Calculated properties

## TaIr$_3$ in No. 139
LDA results
remark: doubtful: it includes the strain energy of another functional's geometry
energy relative to the Pm-3m structure: 74.40 meV/atom

## CsPbBr$_3$ in No. 140
PET-OMat-S (machine-learned potential) results
energy relative to the Pm-3m structure: -14.28 meV/atom

## PbHfS$_3$ in No. 161
AM05 results
remark: doubtful: it includes the strain energy of another functional's geometry
energy relative to the Pm-3m structure: -189.7 meV/atom